Calculated properties

Interstitial ruthenium (Ru_i) diffusion in ZrB2 (P6/mmm) was studied in PBEsol on r2SCAN geometries (remark: not checked against measurements; may not be converged with the cell's size), where its dissolution energy of Ru at the rate-limiting saddle point (reference: bulk ruthenium) equals 11.23 eV.
Mn migration by the interstitial mechanism in Ta (Im-3m) was studied in PBEsol on r2SCAN geometries (remark: not checked against measurements; a lower path may be missing), where its dissolution energy of Mn at the rate-limiting saddle point (reference: bulk manganese) equals 3.36 eV.